Formula  Case  Functional  Remark  Core-level O 1s binding energy (from the vacuum level of the adsorbate-free surface, calibrated to one measured line) [eV]  Core-level O 1s binding-energy shift (relative to the substrate's own line) [eV]
HfO₂(001) (monoclinic, fluorinated, bridging F: 7.6 nm⁻²)  surface O atom (bonded to 2 Hf, and to B of the adsorbate; 0.2 Å below the adsorbate-free surface's top heavy atom) beside intact adsorbed BF3, coverage 0.95 per nm²  PBEsol ΔSCF on r2SCAN+rVV10 geometries  its lab check passed, but had no case like this; one of several forms of this termination; the surface is metastable, as it has a lower form  537.52  1.01